DFT results

* dimerized Si(100)-(2×1) slab bearing one NH₂ per dimer along one side of the row and one H per dimer along the other, reaction Si-H* + HfCp(NMe2)3 → Si-Hf(C5H5)(NMe2)2* + HNMe2 (HfCp(NMe2)3 = (cyclopentadienyl)tris(dimethylamido)hafnium), 1.18 nm² of surface per supercell: r2SCAN+rVV10 (remark: this method missed its lab check on barriers; a lower path may exist) activation barrier (from the adsorbed state) 0.88 eV, transition-state energy (relative to the separated reactants) 0.11 eV
* clean C54-TiSi₂(001), reaction C2H5O* → C2H4O + H* at a full inhibitor layer of ethanol (bound by EtOH → C2H5O* + H*; 5.1 per nm²), 1.57 nm² of surface per supercell: rev-vdW-DF2//r2SCAN+rVV10 (remark: r2SCAN+rVV10 missed its lab check on layers' densities and losses; a lower path may exist; the slab has a lower form) activation barrier 1.63 eV, largest barrier from a minimum on the path itself 1.64 eV